* cubic Sc-Zn-Ga compound Sc<sub>2</sub>ZnGa (110) (Fm-3m), thickness t = 7.0 Å: DFT-HSE06 density of electronic states g(E) within roughly 0.2 eV on either side of the Fermi level 0.558 states/eV per atom